Computed values

Formula; Space group; Case; Method; Result
N4TiY4; I4/m; face: (0 0 1); a learned potential, on slabs that it relaxed and DFT didn't; "mean surface energy of the equilibrium shape, from slabs that a learned potential relaxed and DFT didn't 1.41 J/m²; share of the equilibrium shape on its main form of face, from slabs that a learned potential relaxed and DFT didn't 55 %; flatness of the equilibrium shape, from slabs that a learned potential relaxed and DFT didn't 1.02; elongation of the equilibrium shape, from slabs that a learned potential relaxed and DFT didn't 1; sphericity of the equilibrium shape, from slabs that a learned potential relaxed and DFT didn't 0.88; share of the equilibrium shape on {001}, from slabs that a learned potential relaxed and DFT didn't 19.8 %"
Cu2MgS4Si; I-42m; face: (0 0 1); a learned potential, on slabs that it relaxed and DFT didn't; "mean surface energy of the equilibrium shape, from slabs that a learned potential relaxed and DFT didn't 0.70 J/m²; share of the equilibrium shape on its main form of face, from slabs that a learned potential relaxed and DFT didn't 32 %; flatness of the equilibrium shape, from slabs that a learned potential relaxed and DFT didn't 1.5; elongation of the equilibrium shape, from slabs that a learned potential relaxed and DFT didn't 1; sphericity of the equilibrium shape, from slabs that a learned potential relaxed and DFT didn't 0.92; share of the equilibrium shape on {001}, from slabs that a learned potential relaxed and DFT didn't 31.7 %"
ScHfOs2; Fm-3m; -; a learned potential, on slabs that it relaxed and DFT didn't; "mean surface energy of the equilibrium shape, from slabs that a learned potential relaxed and DFT didn't 2.97 J/m²; share of the equilibrium shape on its main form of face, from slabs that a learned potential relaxed and DFT didn't 45.8 %; flatness of the equilibrium shape, from slabs that a learned potential relaxed and DFT didn't 1; elongation of the equilibrium shape, from slabs that a learned potential relaxed and DFT didn't 1; sphericity of the equilibrium shape, from slabs that a learned potential relaxed and DFT didn't 0.97"
ZnIn2Te4; I-4; -; a learned potential, on slabs that it relaxed and DFT didn't; "mean surface energy of the equilibrium shape, from slabs that a learned potential relaxed and DFT didn't 0.56 J/m²; share of the equilibrium shape on its main form of face, from slabs that a learned potential relaxed and DFT didn't 38 %; flatness of the equilibrium shape, from slabs that a learned potential relaxed and DFT didn't 1; elongation of the equilibrium shape, from slabs that a learned potential relaxed and DFT didn't 1.06; sphericity of the equilibrium shape, from slabs that a learned potential relaxed and DFT didn't 0.95"
Al2B2Sc3; Cmmm; -; a learned potential, on slabs that it relaxed and DFT didn't; "mean surface energy of the equilibrium shape, from slabs that a learned potential relaxed and DFT didn't 1.99 J/m²; share of the equilibrium shape on its main form of face, from slabs that a learned potential relaxed and DFT didn't 21 %; flatness of the equilibrium shape, from slabs that a learned potential relaxed and DFT didn't 1.181; elongation of the equilibrium shape, from slabs that a learned potential relaxed and DFT didn't 1.01; sphericity of the equilibrium shape, from slabs that a learned potential relaxed and DFT didn't 0.97"
Ba7Mo4N16Sr5; P2_1; -; a learned potential, on slabs that it relaxed and DFT didn't; "mean surface energy of the equilibrium shape, from slabs that a learned potential relaxed and DFT didn't 0.88 J/m²; share of the equilibrium shape on its main form of face, from slabs that a learned potential relaxed and DFT didn't 47 %; flatness of the equilibrium shape, from slabs that a learned potential relaxed and DFT didn't 1.18; elongation of the equilibrium shape, from slabs that a learned potential relaxed and DFT didn't 1.11; sphericity of the equilibrium shape, from slabs that a learned potential relaxed and DFT didn't 0.875"
Gd3InO6; Ia-3; -; a learned potential, on slabs that it relaxed and DFT didn't; "mean surface energy of the equilibrium shape, from slabs that a learned potential relaxed and DFT didn't 1.05 J/m²; share of the equilibrium shape on its main form of face, from slabs that a learned potential relaxed and DFT didn't 100 %; flatness of the equilibrium shape, from slabs that a learned potential relaxed and DFT didn't 1; elongation of the equilibrium shape, from slabs that a learned potential relaxed and DFT didn't 1; sphericity of the equilibrium shape, from slabs that a learned potential relaxed and DFT didn't 0.846"
β-As2BaZn2; -; -; a learned potential, on slabs that it relaxed and DFT didn't; "mean surface energy of the equilibrium shape, from slabs that a learned potential relaxed and DFT didn't 0.62 J/m²; share of the equilibrium shape on its main form of face, from slabs that a learned potential relaxed and DFT didn't 85 %; flatness of the equilibrium shape, from slabs that a learned potential relaxed and DFT didn't 1.301; elongation of the equilibrium shape, from slabs that a learned potential relaxed and DFT didn't 1; sphericity of the equilibrium shape, from slabs that a learned potential relaxed and DFT didn't 0.88"
B2Mg2Rh5Zn; P4/mbm; face: (0 0 1); a learned potential, on slabs that it relaxed and DFT didn't; "mean surface energy of the equilibrium shape, from slabs that a learned potential relaxed and DFT didn't 2.35 J/m²; share of the equilibrium shape on its main form of face, from slabs that a learned potential relaxed and DFT didn't 26 %; flatness of the equilibrium shape, from slabs that a learned potential relaxed and DFT didn't 1; elongation of the equilibrium shape, from slabs that a learned potential relaxed and DFT didn't 1.11; sphericity of the equilibrium shape, from slabs that a learned potential relaxed and DFT didn't 0.97; share of the equilibrium shape on {001}, from slabs that a learned potential relaxed and DFT didn't 0.80 %"
Zn3Al2Se6; R3; -; a learned potential, on slabs that it relaxed and DFT didn't; "mean surface energy of the equilibrium shape, from slabs that a learned potential relaxed and DFT didn't 0.68 J/m²; share of the equilibrium shape on its main form of face, from slabs that a learned potential relaxed and DFT didn't 24 %; flatness of the equilibrium shape, from slabs that a learned potential relaxed and DFT didn't 1; elongation of the equilibrium shape, from slabs that a learned potential relaxed and DFT didn't 1.18; sphericity of the equilibrium shape, from slabs that a learned potential relaxed and DFT didn't 0.962"
ZnIn2SnO6; R3; -; a learned potential, on slabs that it relaxed and DFT didn't; "mean surface energy of the equilibrium shape, from slabs that a learned potential relaxed and DFT didn't 1.56 J/m²; share of the equilibrium shape on its main form of face, from slabs that a learned potential relaxed and DFT didn't 24 %; flatness of the equilibrium shape, from slabs that a learned potential relaxed and DFT didn't 1.18; elongation of the equilibrium shape, from slabs that a learned potential relaxed and DFT didn't 1; sphericity of the equilibrium shape, from slabs that a learned potential relaxed and DFT didn't 0.957"
Ho2MnNiO6; P2_1/c; -; a learned potential, on slabs that it relaxed and DFT didn't; "mean surface energy of the equilibrium shape, from slabs that a learned potential relaxed and DFT didn't 1.74 J/m²; share of the equilibrium shape on its main form of face, from slabs that a learned potential relaxed and DFT didn't 30 %; flatness of the equilibrium shape, from slabs that a learned potential relaxed and DFT didn't 1.01; elongation of the equilibrium shape, from slabs that a learned potential relaxed and DFT didn't 1.04; sphericity of the equilibrium shape, from slabs that a learned potential relaxed and DFT didn't 0.941"
CuFeO3; R-3; -; a learned potential, on slabs that it relaxed and DFT didn't; "mean surface energy of the equilibrium shape, from slabs that a learned potential relaxed and DFT didn't 0.94 J/m²; share of the equilibrium shape on its main form of face, from slabs that a learned potential relaxed and DFT didn't 30 %; flatness of the equilibrium shape, from slabs that a learned potential relaxed and DFT didn't 1.37; elongation of the equilibrium shape, from slabs that a learned potential relaxed and DFT didn't 1; sphericity of the equilibrium shape, from slabs that a learned potential relaxed and DFT didn't 0.94"
O10P3V2; P2_1/m; -; a learned potential, on slabs that it relaxed and DFT didn't; "mean surface energy of the equilibrium shape, from slabs that a learned potential relaxed and DFT didn't 1.03 J/m²; share of the equilibrium shape on its main form of face, from slabs that a learned potential relaxed and DFT didn't 38 %; flatness of the equilibrium shape, from slabs that a learned potential relaxed and DFT didn't 1.2; elongation of the equilibrium shape, from slabs that a learned potential relaxed and DFT didn't 1.11; sphericity of the equilibrium shape, from slabs that a learned potential relaxed and DFT didn't 0.92"
orthorhombic perovskite SZO; Pnma; face: (0 1 1); a learned potential, on slabs that it relaxed and DFT didn't; "mean surface energy of the equilibrium shape, from slabs that a learned potential relaxed and DFT didn't 1.46 J/m²; share of the equilibrium shape on its main form of face, from slabs that a learned potential relaxed and DFT didn't 41 %; flatness of the equilibrium shape, from slabs that a learned potential relaxed and DFT didn't 1; elongation of the equilibrium shape, from slabs that a learned potential relaxed and DFT didn't 1.01; sphericity of the equilibrium shape, from slabs that a learned potential relaxed and DFT didn't 0.94; share of the equilibrium shape on {011}, from slabs that a learned potential relaxed and DFT didn't 0.00 %"
Rh2Ru; I4/mmm; -; a learned potential, on slabs that it relaxed and DFT didn't; "mean surface energy of the equilibrium shape, from slabs that a learned potential relaxed and DFT didn't 3.11 J/m²; share of the equilibrium shape on its main form of face, from slabs that a learned potential relaxed and DFT didn't 47.4 %; flatness of the equilibrium shape, from slabs that a learned potential relaxed and DFT didn't 1.08; elongation of the equilibrium shape, from slabs that a learned potential relaxed and DFT didn't 1; sphericity of the equilibrium shape, from slabs that a learned potential relaxed and DFT didn't 0.95"